Relaxed structures from a DFT study of GaMe3 adsorbed on Pt(111), with a quarter layer of O in fcc hollows (2×2)

They can include metastable forms and reference structures, such as a clean host or a free molecule. Learned potentials proposed many of the starting structures, and made any amorphous part.

A slab (C3GaH9O4Pt64), relaxed in r2SCAN+rVV10 with the first 32 atoms held:
81
Lattice="11.1024 0 0 -5.5512 9.615 0 0 0 29" pbc="T T F"
Pt 0 1.603 5
Pt 2.776 1.603 5
Pt 5.551 1.603 5
Pt 8.327 1.603 5
Pt -1.388 4.006 5
Pt 1.388 4.006 5
Pt 4.163 4.006 5
Pt 6.939 4.006 5
Pt -2.776 6.41 5
Pt 0 6.41 5
Pt 2.776 6.41 5
Pt 5.551 6.41 5
Pt -4.163 8.814 5
Pt -1.388 8.814 5
Pt 1.388 8.814 5
Pt 4.163 8.814 5
Pt 1.388 0.801 7.266
Pt 4.163 0.801 7.266
Pt 6.939 0.801 7.266
Pt 9.715 0.801 7.266
Pt 0 3.205 7.266
Pt 2.776 3.205 7.266
Pt 5.551 3.205 7.266
Pt 8.327 3.205 7.266
Pt -1.388 5.609 7.266
Pt 1.388 5.609 7.266
Pt 4.163 5.609 7.266
Pt 6.939 5.609 7.266
Pt -2.776 8.012 7.266
Pt 0 8.012 7.266
Pt 2.776 8.012 7.266
Pt 5.551 8.012 7.266
Pt -1.343 2.377 9.502
Pt 4.202 2.383 9.509
Pt -2.739 4.792 9.499
Pt 0.048 4.785 9.502
Pt 2.812 4.783 9.519
Pt 5.589 4.783 9.493
Pt -4.119 7.185 9.491
Pt 1.423 7.183 9.496
Pt -5.516 9.597 9.512
Pt -2.731 9.595 9.503
Pt 0.027 9.594 9.507
Pt 2.817 9.592 9.498
Pt 1.431 2.376 9.625
Pt 6.985 2.362 9.607
Pt -1.341 7.189 9.625
Pt 4.193 7.197 9.608
Pt -1.327 3.972 11.739
Pt -4.101 8.774 11.741
Pt 1.444 8.778 11.736
Pt 7.004 3.898 11.798
Pt 4.221 3.965 11.78
Pt 5.54 6.423 11.791
Pt 0.107 1.6 11.879
Pt 2.778 1.593 11.864
Pt 5.661 1.59 11.865
Pt 8.34 1.591 11.853
Pt 1.437 3.909 11.882
Pt -2.658 6.415 11.855
Pt 0.01 6.406 11.859
Pt 2.869 6.415 11.859
Pt -1.334 8.722 11.881
Pt 4.212 8.73 11.87
O 4.227 0.768 13.006
O 9.771 0.767 13.011
O 1.446 5.576 13.006
O 6.965 5.562 12.984
H 4.9 3.901 13.787
H 3.981 5.289 14.522
C 4.73 4.518 14.71
H 7.826 3.093 14.908
H 5.817 7.769 14.9
H -2.149 4.463 14.965
Ga 6.545 5.317 15.047
H -3.53 7.657 15.146
C 8.024 4.06 15.38
C 6.605 7.245 15.448
H 4.353 3.825 15.466
H 8.185 3.889 16.447
H 6.468 7.448 16.512

A slab (C3GaH9O4Pt64), relaxed in r2SCAN+rVV10 with the first 32 atoms held:
81
Lattice="11.1024 0 0 -5.5512 9.615 0 0 0 29" pbc="T T F"
Pt 0 1.603 5
Pt 2.776 1.603 5
Pt 5.551 1.603 5
Pt 8.327 1.603 5
Pt -1.388 4.006 5
Pt 1.388 4.006 5
Pt 4.163 4.006 5
Pt 6.939 4.006 5
Pt -2.776 6.41 5
Pt 0 6.41 5
Pt 2.776 6.41 5
Pt 5.551 6.41 5
Pt -4.163 8.814 5
Pt -1.388 8.814 5
Pt 1.388 8.814 5
Pt 4.163 8.814 5
Pt 1.388 0.801 7.266
Pt 4.163 0.801 7.266
Pt 6.939 0.801 7.266
Pt 9.715 0.801 7.266
Pt 0 3.205 7.266
Pt 2.776 3.205 7.266
Pt 5.551 3.205 7.266
Pt 8.327 3.205 7.266
Pt -1.388 5.609 7.266
Pt 1.388 5.609 7.266
Pt 4.163 5.609 7.266
Pt 6.939 5.609 7.266
Pt -2.776 8.012 7.266
Pt 0 8.012 7.266
Pt 2.776 8.012 7.266
Pt 5.551 8.012 7.266
Pt -1.349 2.374 9.503
Pt 4.207 2.373 9.502
Pt -2.743 4.786 9.512
Pt 0.045 4.781 9.49
Pt 2.808 4.783 9.5
Pt 5.596 4.782 9.502
Pt -4.123 7.186 9.498
Pt 1.428 7.19 9.493
Pt -5.52 9.601 9.508
Pt -2.733 9.598 9.496
Pt 0.039 9.595 9.518
Pt 2.813 9.591 9.51
Pt 1.43 2.373 9.623
Pt 6.984 2.379 9.625
Pt -1.36 7.192 9.608
Pt 4.223 7.191 9.608
Pt -1.323 3.971 11.74
Pt 4.223 3.97 11.739
Pt -4.104 8.782 11.736
Pt -0.017 6.41 11.789
Pt 2.902 6.408 11.801
Pt 1.452 8.782 11.779
Pt 0.106 1.601 11.881
Pt 2.785 1.595 11.858
Pt 5.659 1.608 11.881
Pt 8.335 1.604 11.865
Pt 1.441 3.9 11.854
Pt 6.994 3.914 11.879
Pt -2.679 6.409 11.87
Pt 5.568 6.403 11.854
Pt -1.345 8.728 11.859
Pt 4.228 8.724 11.867
O 4.221 0.765 13.005
O 9.775 0.763 13.007
O 1.441 5.607 12.982
O 6.998 5.576 13.011
H 1.803 8.227 13.803
H 0.142 8.297 14.536
C 1.187 8.045 14.724
H -1.051 5.443 14.872
H 3.995 6.091 14.923
H 3.378 4.428 14.958
Ga 1.426 6.075 15.046
H -0.058 3.993 15.135
C -0.204 5.036 15.432
C 3.256 5.429 15.384
H 1.587 8.716 15.487
H -0.461 5.053 16.493
H 3.477 5.365 16.451

A slab (C3GaH9O4Pt64), relaxed in r2SCAN+rVV10 with the first 32 atoms held:
81
Lattice="11.1024 0 0 -5.5512 9.615 0 0 0 29" pbc="T T F"
Pt 0 1.603 5
Pt 2.776 1.603 5
Pt 5.551 1.603 5
Pt 8.327 1.603 5
Pt -1.388 4.006 5
Pt 1.388 4.006 5
Pt 4.163 4.006 5
Pt 6.939 4.006 5
Pt -2.776 6.41 5
Pt 0 6.41 5
Pt 2.776 6.41 5
Pt 5.551 6.41 5
Pt -4.163 8.814 5
Pt -1.388 8.814 5
Pt 1.388 8.814 5
Pt 4.163 8.814 5
Pt 1.388 0.801 7.266
Pt 4.163 0.801 7.266
Pt 6.939 0.801 7.266
Pt 9.715 0.801 7.266
Pt 0 3.205 7.266
Pt 2.776 3.205 7.266
Pt 5.551 3.205 7.266
Pt 8.327 3.205 7.266
Pt -1.388 5.609 7.266
Pt 1.388 5.609 7.266
Pt 4.163 5.609 7.266
Pt 6.939 5.609 7.266
Pt -2.776 8.012 7.266
Pt 0 8.012 7.266
Pt 2.776 8.012 7.266
Pt 5.551 8.012 7.266
Pt -1.349 2.384 9.51
Pt 4.207 2.377 9.502
Pt -2.74 4.784 9.519
Pt 0.038 4.783 9.493
Pt 2.812 4.791 9.5
Pt 5.598 4.785 9.502
Pt -4.128 7.183 9.496
Pt 1.433 7.186 9.49
Pt -5.524 9.594 9.507
Pt -2.735 9.593 9.498
Pt 0.035 9.598 9.511
Pt 2.821 9.596 9.503
Pt 1.434 2.364 9.608
Pt 6.982 2.377 9.626
Pt -1.359 7.198 9.607
Pt 4.211 7.189 9.624
Pt 4.224 3.973 11.74
Pt -4.107 8.778 11.736
Pt 1.451 8.776 11.74
Pt 1.45 3.897 11.805
Pt -1.33 3.968 11.78
Pt -0.008 6.426 11.784
Pt 0.107 1.591 11.863
Pt 2.787 1.592 11.854
Pt 5.658 1.601 11.879
Pt 8.329 1.595 11.866
Pt 6.987 3.91 11.88
Pt -2.68 6.418 11.862
Pt 2.894 6.416 11.855
Pt 5.562 6.405 11.859
Pt -1.339 8.732 11.869
Pt 4.218 8.722 11.88
O 4.219 0.768 13.01
O 9.777 0.767 13.006
O 1.415 5.562 12.983
O 7 5.576 13.006
H -1.047 4.578 13.794
H -0.273 3.11 14.537
C -0.586 4.14 14.719
H 2.786 3.517 14.912
H -0.319 7.551 14.897
H 1.429 7.855 14.914
Ga 0.992 5.341 15.046
H 3.536 5.104 15.18
C 0.628 7.253 15.356
H -1.373 4.148 15.476
C 2.703 4.457 15.465
H 0.58 7.493 16.42
H 2.797 4.232 16.53

A slab (C3GaH9O4Pt64), relaxed in r2SCAN+rVV10 with the first 32 atoms held:
81
Lattice="11.1024 0 0 -5.5512 9.615 0 0 0 29" pbc="T T F"
Pt 0 1.603 5
Pt 2.776 1.603 5
Pt 5.551 1.603 5
Pt 8.327 1.603 5
Pt -1.388 4.006 5
Pt 1.388 4.006 5
Pt 4.163 4.006 5
Pt 6.939 4.006 5
Pt -2.776 6.41 5
Pt 0 6.41 5
Pt 2.776 6.41 5
Pt 5.551 6.41 5
Pt -4.163 8.814 5
Pt -1.388 8.814 5
Pt 1.388 8.814 5
Pt 4.163 8.814 5
Pt 1.388 0.801 7.266
Pt 4.163 0.801 7.266
Pt 6.939 0.801 7.266
Pt 9.715 0.801 7.266
Pt 0 3.205 7.266
Pt 2.776 3.205 7.266
Pt 5.551 3.205 7.266
Pt 8.327 3.205 7.266
Pt -1.388 5.609 7.266
Pt 1.388 5.609 7.266
Pt 4.163 5.609 7.266
Pt 6.939 5.609 7.266
Pt -2.776 8.012 7.266
Pt 0 8.012 7.266
Pt 2.776 8.012 7.266
Pt 5.551 8.012 7.266
Pt -1.369 2.418 9.514
Pt 4.19 2.376 9.494
Pt 0.005 4.794 9.516
Pt 2.791 4.787 9.484
Pt 5.583 4.785 9.487
Pt 1.402 7.175 9.492
Pt -5.532 9.597 9.503
Pt -2.738 9.58 9.502
Pt 0.032 9.589 9.491
Pt 2.811 9.589 9.496
Pt 1.412 2.347 9.579
Pt 6.971 2.385 9.604
Pt -2.737 4.834 9.618
Pt -4.098 7.157 9.56
Pt -1.388 7.197 9.621
Pt 4.226 7.2 9.574
Pt 4.156 3.973 11.746
Pt -4.186 8.794 11.701
Pt 0.088 1.626 11.839
Pt 2.743 1.611 11.833
Pt 5.612 1.583 11.837
Pt 8.294 1.573 11.822
Pt 6.941 3.914 11.818
Pt -1.394 3.974 11.846
Pt 1.42 4.011 11.784
Pt 2.764 6.341 11.799
Pt 0.086 6.378 11.841
Pt 5.489 6.37 11.806
Pt -1.303 8.732 11.794
Pt 1.447 8.746 11.75
Pt 4.172 8.665 11.879
Pt -2.661 6.65 12.544
O 4.182 0.77 13.001
O 9.755 0.753 12.967
O 6.827 5.472 13.051
O -1.15 4.025 13.98
Ga -0.663 5.867 14.047
H -4.037 8.048 14.271
C -3.078 7.534 14.371
H 8.918 2.386 14.672
H 7.982 3.904 14.678
H -2.303 8.244 14.654
C 8.968 3.462 14.848
H -3.184 6.729 15.1
C -0.169 6.457 15.832
H 0.048 7.524 15.818
H -1.821 3.644 15.881
H 0.727 5.913 16.133
H -0.97 6.255 16.542

A slab (C3GaH9O4Pt64), relaxed in r2SCAN+rVV10 with the first 32 atoms held:
81
Lattice="11.1024 0 0 -5.5512 9.615 0 0 0 29" pbc="T T F"
Pt 0 1.603 5
Pt 2.776 1.603 5
Pt 5.551 1.603 5
Pt 8.327 1.603 5
Pt -1.388 4.006 5
Pt 1.388 4.006 5
Pt 4.163 4.006 5
Pt 6.939 4.006 5
Pt -2.776 6.41 5
Pt 0 6.41 5
Pt 2.776 6.41 5
Pt 5.551 6.41 5
Pt -4.163 8.814 5
Pt -1.388 8.814 5
Pt 1.388 8.814 5
Pt 4.163 8.814 5
Pt 1.388 0.801 7.266
Pt 4.163 0.801 7.266
Pt 6.939 0.801 7.266
Pt 9.715 0.801 7.266
Pt 0 3.205 7.266
Pt 2.776 3.205 7.266
Pt 5.551 3.205 7.266
Pt 8.327 3.205 7.266
Pt -1.388 5.609 7.266
Pt 1.388 5.609 7.266
Pt 4.163 5.609 7.266
Pt 6.939 5.609 7.266
Pt -2.776 8.012 7.266
Pt 0 8.012 7.266
Pt 2.776 8.012 7.266
Pt 5.551 8.012 7.266
Pt 4.215 2.378 9.491
Pt -2.718 4.771 9.531
Pt 0.028 4.774 9.528
Pt 2.81 4.788 9.501
Pt 5.61 4.785 9.497
Pt -4.119 7.184 9.485
Pt 1.432 7.19 9.496
Pt -5.526 9.613 9.52
Pt -2.731 9.59 9.495
Pt 0.044 9.598 9.512
Pt 2.827 9.612 9.509
Pt -1.336 2.4 9.575
Pt 1.435 2.386 9.633
Pt 6.974 2.392 9.596
Pt -1.339 7.186 9.614
Pt 4.211 7.166 9.579
Pt 4.239 3.98 11.731
Pt -4.105 8.779 11.731
Pt 2.807 1.607 11.801
Pt 1.457 3.929 11.84
Pt 7.004 3.909 11.85
Pt -2.677 6.412 11.836
Pt 0.027 6.41 11.831
Pt 5.55 6.427 11.826
Pt 1.465 8.792 11.757
Pt 0.067 1.555 11.924
Pt 5.681 1.613 11.858
Pt 8.393 1.565 11.897
Pt 2.903 6.432 11.852
Pt -1.324 8.727 11.861
Pt 4.216 8.789 11.856
Pt -1.332 3.973 11.96
O 4.233 0.767 13.002
O 1.469 5.591 12.997
O 6.99 5.59 12.991
Ga 9.238 0.424 13.904
O -0.149 1.339 14.027
C -1.328 4.163 14.014
H -1.584 5.189 14.276
H 9.026 3.477 14.412
H -0.333 3.902 14.368
H -4.352 9.384 14.365
H 1.803 1.411 14.691
C 0.929 0.761 14.758
H 1.963 9.208 15.543
C 2.972 9.602 15.657
H 0.619 0.665 15.803
H 3.604 8.849 16.128
H 8.501 0.885 16.276

A slab (C3GaH9O4Pt64), relaxed in rev-vdW-DF2 with the first 32 atoms held:
81
Lattice="11.1835 0 0 -5.5917 9.6852 0 0 0 29.2117" pbc="T T F"
Pt 0 1.615 5.037
Pt 2.796 1.615 5.037
Pt 5.591 1.615 5.037
Pt 8.388 1.615 5.037
Pt -1.398 4.035 5.037
Pt 1.398 4.035 5.037
Pt 4.193 4.035 5.037
Pt 6.99 4.035 5.037
Pt -2.796 6.457 5.037
Pt 0 6.457 5.037
Pt 2.796 6.457 5.037
Pt 5.592 6.457 5.037
Pt -4.193 8.878 5.037
Pt -1.398 8.878 5.037
Pt 1.398 8.878 5.037
Pt 4.193 8.878 5.037
Pt 1.398 0.807 7.319
Pt 4.193 0.807 7.319
Pt 6.99 0.807 7.319
Pt 9.786 0.807 7.319
Pt 0 3.228 7.319
Pt 2.796 3.228 7.319
Pt 5.592 3.228 7.319
Pt 8.388 3.228 7.319
Pt -1.398 5.65 7.319
Pt 1.398 5.65 7.319
Pt 4.193 5.65 7.319
Pt 6.99 5.65 7.319
Pt -2.796 8.07 7.319
Pt 0 8.07 7.319
Pt 2.796 8.07 7.319
Pt 5.592 8.07 7.319
Pt -1.367 2.395 9.569
Pt 4.228 2.395 9.568
Pt -2.772 4.826 9.578
Pt 0.036 4.822 9.558
Pt 2.82 4.823 9.567
Pt 5.629 4.823 9.568
Pt -4.162 7.243 9.566
Pt 1.43 7.247 9.56
Pt -5.568 9.675 9.575
Pt -2.762 9.672 9.564
Pt 0.03 9.67 9.584
Pt 2.827 9.666 9.575
Pt 1.431 2.397 9.694
Pt 7.025 2.401 9.693
Pt -1.377 7.249 9.679
Pt 4.24 7.248 9.68
Pt -1.346 4.006 11.818
Pt 4.241 4.005 11.817
Pt -4.146 8.852 11.816
Pt 2.794 1.613 11.94
Pt 8.385 1.62 11.945
Pt 1.44 3.942 11.936
Pt -2.71 6.461 11.95
Pt -0.022 6.46 11.877
Pt 2.904 6.459 11.889
Pt 5.595 6.456 11.935
Pt -1.364 8.799 11.942
Pt 4.245 8.796 11.948
Pt 1.45 8.852 11.853
Pt 0.094 1.618 11.96
Pt 5.687 1.623 11.959
Pt 7.033 3.95 11.957
O 4.242 0.777 13.103
O 9.835 0.775 13.103
O 7.037 5.622 13.106
O 1.441 5.651 13.095
H 1.71 8.269 13.937
H 0.129 8.369 14.833
C 1.188 8.09 14.919
H -1.071 5.457 15.03
H 3.376 4.423 15.142
H 4.012 6.096 15.098
Ga 1.424 6.104 15.22
H -0.069 4 15.326
C -0.221 5.054 15.602
C 3.263 5.436 15.56
H 1.681 8.734 15.662
H 3.465 5.383 16.64
H -0.473 5.1 16.672

A slab (C3GaH9O4Pt64), relaxed in vdW-DF2 with the first 32 atoms held:
81
Lattice="11.6431 0 0 -5.8215 10.0832 0 0 0 30.4123" pbc="T T F"
Pt 0 1.681 5.244
Pt 2.911 1.681 5.244
Pt 5.821 1.681 5.244
Pt 8.732 1.681 5.244
Pt -1.456 4.201 5.244
Pt 1.456 4.201 5.244
Pt 4.366 4.201 5.244
Pt 7.277 4.201 5.244
Pt -2.911 6.722 5.244
Pt 0 6.722 5.244
Pt 2.911 6.722 5.244
Pt 5.821 6.722 5.244
Pt -4.366 9.243 5.244
Pt -1.456 9.243 5.244
Pt 1.456 9.243 5.244
Pt 4.366 9.243 5.244
Pt 1.456 0.84 7.62
Pt 4.366 0.84 7.62
Pt 7.277 0.84 7.62
Pt 10.188 0.84 7.62
Pt 0 3.361 7.62
Pt 2.911 3.361 7.62
Pt 5.821 3.361 7.62
Pt 8.732 3.361 7.62
Pt -1.456 5.882 7.62
Pt 1.456 5.882 7.62
Pt 4.366 5.882 7.62
Pt 7.277 5.882 7.62
Pt -2.911 8.402 7.62
Pt 0 8.402 7.62
Pt 2.911 8.402 7.62
Pt 5.821 8.402 7.62
Pt -1.413 2.487 9.962
Pt 4.413 2.487 9.961
Pt -2.88 5.021 9.975
Pt 0.047 5.018 9.951
Pt 2.946 5.021 9.964
Pt 5.874 5.019 9.961
Pt -4.324 7.531 9.96
Pt 1.499 7.534 9.951
Pt -5.79 10.066 9.975
Pt -2.862 10.062 9.96
Pt 0.033 10.067 9.975
Pt 2.961 10.064 9.962
Pt 1.504 2.482 10.072
Pt 7.327 2.493 10.085
Pt -1.418 7.541 10.072
Pt 4.424 7.541 10.072
Pt -1.383 4.157 12.296
Pt 4.445 4.155 12.295
Pt -4.295 9.202 12.294
Pt 1.531 9.205 12.296
Pt 1.523 4.056 12.429
Pt -0.028 6.737 12.413
Pt 3.07 6.74 12.427
Pt 0.151 1.694 12.489
Pt 2.898 1.688 12.465
Pt 5.977 1.693 12.493
Pt 8.717 1.691 12.475
Pt 7.344 4.062 12.492
Pt -2.765 6.735 12.48
Pt 5.807 6.731 12.466
Pt -1.391 9.11 12.482
Pt 4.432 9.108 12.487
O 4.433 0.799 13.538
O 10.263 0.798 13.539
O 1.523 5.845 13.533
O 7.345 5.846 13.537
H 3.542 4.254 15.378
H -0.872 4.904 15.37
H 1.906 8.402 15.364
H 0.169 8.1 15.644
H 0.26 3.557 15.672
H 4.143 5.911 15.659
Ga 1.522 5.856 15.811
C -0.036 4.56 15.988
C 3.425 5.156 15.986
C 1.181 7.855 15.974
H -0.373 4.515 17.027
H 3.636 4.899 17.027
H 1.297 8.173 17.013

A slab (C3GaH9O4Pt64), relaxed in rev-vdW-DF2 with the first 32 atoms held:
81
Lattice="11.1835 0 0 -5.5917 9.6852 0 0 0 29.2117" pbc="T T F"
Pt 0 1.615 5.037
Pt 2.796 1.615 5.037
Pt 5.591 1.615 5.037
Pt 8.388 1.615 5.037
Pt -1.398 4.035 5.037
Pt 1.398 4.035 5.037
Pt 4.193 4.035 5.037
Pt 6.99 4.035 5.037
Pt -2.796 6.457 5.037
Pt 0 6.457 5.037
Pt 2.796 6.457 5.037
Pt 5.592 6.457 5.037
Pt -4.193 8.878 5.037
Pt -1.398 8.878 5.037
Pt 1.398 8.878 5.037
Pt 4.193 8.878 5.037
Pt 1.398 0.807 7.319
Pt 4.193 0.807 7.319
Pt 6.99 0.807 7.319
Pt 9.786 0.807 7.319
Pt 0 3.228 7.319
Pt 2.796 3.228 7.319
Pt 5.592 3.228 7.319
Pt 8.388 3.228 7.319
Pt -1.398 5.65 7.319
Pt 1.398 5.65 7.319
Pt 4.193 5.65 7.319
Pt 6.99 5.65 7.319
Pt -2.796 8.07 7.319
Pt 0 8.07 7.319
Pt 2.796 8.07 7.319
Pt 5.592 8.07 7.319
Pt 0.018 0.002 9.587
Pt 8.431 0.001 9.574
Pt -1.353 2.421 9.64
Pt 4.236 2.4 9.559
Pt -2.746 4.812 9.597
Pt 0.022 4.815 9.595
Pt 2.822 4.827 9.569
Pt 5.641 4.825 9.564
Pt -4.158 7.241 9.553
Pt 1.435 7.246 9.563
Pt 4.232 7.223 9.646
Pt -2.759 9.665 9.562
Pt 0.035 9.672 9.579
Pt 1.435 2.408 9.698
Pt 7.016 2.415 9.661
Pt -1.358 7.244 9.682
Pt 4.258 4.015 11.812
Pt -4.147 8.85 11.811
Pt 1.467 8.864 11.836
Pt 2.819 1.624 11.886
Pt 5.71 1.629 11.938
Pt 7.044 3.946 11.925
Pt 1.456 3.963 11.924
Pt -2.708 6.464 11.917
Pt 0.018 6.464 11.909
Pt 2.912 6.482 11.933
Pt 5.582 6.478 11.911
Pt -1.345 8.798 11.942
Pt 4.237 8.858 11.929
Pt 0.061 1.568 12.005
Pt 8.446 1.584 11.969
Pt -1.351 4.006 12.034
O 4.256 0.777 13.1
O 1.47 5.636 13.092
O 7.032 5.635 13.088
Ga 9.27 0.421 14.005
O -0.166 1.331 14.137
C -1.355 4.196 14.104
H -1.403 5.261 14.364
H -0.433 3.735 14.475
H 8.942 3.672 14.485
H -4.408 9.429 14.466
H 1.789 1.392 14.829
C 0.907 0.736 14.873
H 1.915 9.326 15.654
C 2.946 9.681 15.774
H 0.583 0.622 15.922
H 3.557 8.895 16.236
H 8.555 0.899 16.398

A slab (C3GaH9O4Pt64), relaxed in vdW-DF2 with the first 32 atoms held:
81
Lattice="11.6431 0 0 -5.8215 10.0832 0 0 0 30.4123" pbc="T T F"
Pt 0 1.681 5.244
Pt 2.911 1.681 5.244
Pt 5.821 1.681 5.244
Pt 8.732 1.681 5.244
Pt -1.456 4.201 5.244
Pt 1.456 4.201 5.244
Pt 4.366 4.201 5.244
Pt 7.277 4.201 5.244
Pt -2.911 6.722 5.244
Pt 0 6.722 5.244
Pt 2.911 6.722 5.244
Pt 5.821 6.722 5.244
Pt -4.366 9.243 5.244
Pt -1.456 9.243 5.244
Pt 1.456 9.243 5.244
Pt 4.366 9.243 5.244
Pt 1.456 0.84 7.62
Pt 4.366 0.84 7.62
Pt 7.277 0.84 7.62
Pt 10.188 0.84 7.62
Pt 0 3.361 7.62
Pt 2.911 3.361 7.62
Pt 5.821 3.361 7.62
Pt 8.732 3.361 7.62
Pt -1.456 5.882 7.62
Pt 1.456 5.882 7.62
Pt 4.366 5.882 7.62
Pt 7.277 5.882 7.62
Pt -2.911 8.402 7.62
Pt 0 8.402 7.62
Pt 2.911 8.402 7.62
Pt 5.821 8.402 7.62
Pt 4.423 2.497 9.948
Pt -4.319 7.524 9.94
Pt 1.499 7.535 9.948
Pt -2.862 10.064 9.949
Pt 0.021 0.004 9.975
Pt 8.786 0.012 9.962
Pt -2.844 5 10.003
Pt 0.024 5.001 9.996
Pt 2.94 5.025 9.961
Pt 5.889 5.019 9.952
Pt 4.417 7.527 10.042
Pt 0.039 10.072 9.969
Pt -1.399 2.527 10.06
Pt 1.496 2.503 10.103
Pt 7.334 2.507 10.075
Pt -1.408 7.535 10.069
Pt 4.45 4.185 12.285
Pt -4.299 9.2 12.27
Pt 1.526 9.226 12.298
Pt 2.922 1.709 12.384
Pt 1.528 4.089 12.447
Pt 7.351 4.072 12.442
Pt -2.771 6.739 12.447
Pt 0 6.74 12.408
Pt 5.788 6.773 12.422
Pt 0.072 1.624 12.505
Pt 8.812 1.636 12.546
Pt 5.995 1.714 12.462
Pt 3.076 6.778 12.456
Pt -1.388 9.116 12.472
Pt 4.407 9.23 12.452
Pt -1.395 4.165 12.628
O 4.441 0.808 13.525
O 1.544 5.874 13.519
O 7.328 5.873 13.517
Ga 9.707 0.42 14.601
O -0.175 1.351 14.741
C -1.396 4.393 14.738
H -0.819 5.283 14.979
H -0.928 3.498 15.141
H -2.431 4.498 15.057
H -4.591 9.908 15.166
C 0.923 0.811 15.529
H 1.771 1.495 15.467
H 2.11 9.677 16.261
C 3.134 10.021 16.395
H 0.589 0.732 16.568
H 3.743 9.226 16.825
H 8.982 0.821 17.032
